1. adsorbate-free Cu (100) facet, surface Cu atom (bonded to 12 Cu, and to N of the adsorbate; 1.7 Å below the adsorbate-free surface's top heavy atom) beside adsorbed atomic N, at a coverage of 0.99/nm²: r²SCAN on r²SCAN+rVV10 geometries Bader charge on Cu in the ground state 0.15 e, q_Bader(Cu) with the core hole (hole charge included) 0.67 e
2. Ni₃Si (Pm3̄m), Cuᵢ diffusion: DFT-r2SCAN Bader charge on Cu at the saddle point -0.52 e, local magnetic moment on Cu in the transition state 0 μB, saddle-point relaxation volume 20.4 Å³, minimum Cu-Ni distance at the transition state 2.11 angstrom, minimum Cu-Si distance at the transition state 2.17 angstrom